Formula	Symmetry	Method	Result
PbC2NH8I2Br	P1, No. 1	DFT (r2SCAN)	formation energy per atom -0.42 eV atom⁻¹
VCr2C2	Cmcm, No. 63	DFT (r2SCAN)	density 6.18 g/cc; signed distance to the hull of all other phases (positive above) 78 meV/atom; electronic density of states at the Fermi level N(EF) 0.60 per eV per atom
CH2O2F2	C2/c	DFT (r2SCAN)	formation energy per atom -1.41 eV atom⁻¹
CuTaWSe4	Pmn21, No. 31	hybrid DFT (HSE06)	computed E_gap 0.94 eV